DFT results

| Crystal | Symmetry | Method | Absorption cross section per particle volume (C_abs/V) for a small sphere immersed in water, 400 to 700 nm [μm²/μm³] | Absorption cross section per particle volume (C_abs/V) for a small sphere immersed in water, 700 to 1350 nm [μm²/μm³] |
|---|---|---|---|---|
| Cu2Pd3Hf2 | C2/m | r²SCAN | 12 | 4.7 |